Computed values

[r2SCAN+rVV10] Ca2 Ni1 [C2/m]: small-sphere absorption in water over the 400–700 nm range = 30 μm²/μm³, small-sphere absorption in water over the 700–1350 nm range = 6.9 μm²/μm³
[r2SCAN meta-GGA] Cr3 Ir1 N1 [Pm-3m]: small-sphere absorption in water over the 400–700 nm range = 11 μm²/μm³, small-sphere absorption in water over the 700–1350 nm range = 4.5 μm²/μm³
[r2SCAN meta-GGA] Ag3 Au4 Mg1 [I4/mmm]: small-sphere absorption in water over the 400–700 nm range = 30 μm²/μm³, small-sphere absorption in water over the 700–1350 nm range = 1.5 μm²/μm³
[r2SCAN meta-GGA] L11 CoPt: small-sphere absorption in water over the 400–700 nm range = 12 μm²/μm³, small-sphere absorption in water over the 700–1350 nm range = 3.3 μm²/μm³
[r2SCAN+rVV10] Sn1 Te5 Y5 [C2/m]: small-sphere absorption in water over the 400–700 nm range = 10 μm²/μm³, small-sphere absorption in water over the 700–1350 nm range = 5.0 μm²/μm³
[r2SCAN meta-GGA] Co2 Cu1 Hf1 [P4/mmm]: small-sphere absorption in water over the 400–700 nm range = 9.0 μm²/μm³, small-sphere absorption in water over the 700–1350 nm range = 2.8 μm²/μm³
[r2SCAN meta-GGA] Ag5 Pd5 Sr2 [Pmmm]: small-sphere absorption in water over the 400–700 nm range = 20 μm²/μm³, small-sphere absorption in water over the 700–1350 nm range = 5.2 μm²/μm³
[r2SCAN meta-GGA] V4W3Ru [Pmmm]: small-sphere absorption in water over the 400–700 nm range = 10 μm²/μm³, small-sphere absorption in water over the 700–1350 nm range = 3.6 μm²/μm³
[r2SCAN meta-GGA] Hf2Pt [I4/mmm]: small-sphere absorption in water over the 400–700 nm range = 14 μm²/μm³, small-sphere absorption in water over the 700–1350 nm range = 5.3 μm²/μm³
[r2SCAN meta-GGA] Cu1 Ga3 Zr2 [Cm]: small-sphere absorption in water over the 400–700 nm range = 12 μm²/μm³, small-sphere absorption in water over the 700–1350 nm range = 5.4 μm²/μm³
[r2SCAN meta-GGA] SrNi2Cu3 [Cmcm]: small-sphere absorption in water over the 400–700 nm range = 19 μm²/μm³, small-sphere absorption in water over the 700–1350 nm range = 5.4 μm²/μm³
[r2SCAN meta-GGA] Au1 Cu1 Y2 [Amm2]: small-sphere absorption in water over the 400–700 nm range = 30 μm²/μm³, small-sphere absorption in water over the 700–1350 nm range = 5.6 μm²/μm³
[r2SCAN meta-GGA] WCo8 [I4/mmm]: small-sphere absorption in water over the 400–700 nm range = 9.9 μm²/μm³, small-sphere absorption in water over the 700–1350 nm range = 3.7 μm²/μm³
[r2SCAN meta-GGA] C2 Ge1 Si1 V4 [P-6m2]: small-sphere absorption in water over the 400–700 nm range = 13 μm²/μm³, small-sphere absorption in water over the 700–1350 nm range = 4.5 μm²/μm³
[r2SCAN meta-GGA] IrGa5 [I4/mcm]: small-sphere absorption in water over the 400–700 nm range = 7.2 μm²/μm³, small-sphere absorption in water over the 700–1350 nm range = 4.6 μm²/μm³
[r2SCAN meta-GGA] Ba5 Mg6 Sr1 [Immm]: small-sphere absorption in water over the 400–700 nm range = 29 μm²/μm³, small-sphere absorption in water over the 700–1350 nm range = 11 μm²/μm³
[r2SCAN meta-GGA] Mg2 Pd8 Sn1 [C2/m]: small-sphere absorption in water over the 400–700 nm range = 20 μm²/μm³, small-sphere absorption in water over the 700–1350 nm range = 5.1 μm²/μm³
[r2SCAN meta-GGA] Ni2 Sn1 Y2 [Immm]: small-sphere absorption in water over the 400–700 nm range = 19 μm²/μm³, small-sphere absorption in water over the 700–1350 nm range = 5.6 μm²/μm³
[r2SCAN meta-GGA] Ba2Zn2GeSi [P4mm]: small-sphere absorption in water over the 400–700 nm range = 11 μm²/μm³, small-sphere absorption in water over the 700–1350 nm range = 3.7 μm²/μm³
[r2SCAN+rVV10] As2 Te5 [C2/m]: small-sphere absorption in water over the 400–700 nm range = 7.9 μm²/μm³, small-sphere absorption in water over the 700–1350 nm range = 2.4 μm²/μm³
[r2SCAN meta-GGA] Dy1 In1 Ni1 [P-62m]: small-sphere absorption in water over the 400–700 nm range = 15 μm²/μm³, small-sphere absorption in water over the 700–1350 nm range = 6.3 μm²/μm³
[r2SCAN meta-GGA] In1 La1 Sr2 [P4mm]: small-sphere absorption in water over the 400–700 nm range = 35 μm²/μm³, small-sphere absorption in water over the 700–1350 nm range = 5.8 μm²/μm³
[r2SCAN meta-GGA] Al1 Sc2 Zr5 [Amm2]: small-sphere absorption in water over the 400–700 nm range = 14 μm²/μm³, small-sphere absorption in water over the 700–1350 nm range = 4.3 μm²/μm³
[r2SCAN meta-GGA] SrNiPdSn2 [I-4m2]: small-sphere absorption in water over the 400–700 nm range = 24 μm²/μm³, small-sphere absorption in water over the 700–1350 nm range = 10 μm²/μm³